Compound  Space group  Case  Theory  Seebeck coefficient S at T = 600 K and doping concentration 1e+18 cm⁻³ [μV K⁻¹]  Seebeck coefficient S at T = 600 K and doping concentration 1e+19 cm⁻³ [μV K⁻¹]  Seebeck coefficient S at T = 600 K and doping concentration 1e+20 cm⁻³ [μV K⁻¹]  Seebeck coefficient S at T = 600 K and doping concentration 1e+21 cm⁻³ [μV K⁻¹]
trigonal ZnS  P3m1  holes  HSE06 + SOC  657  460  269  112
Sm3AlC  Pm-3m  holes  HSE06  21  23  44  112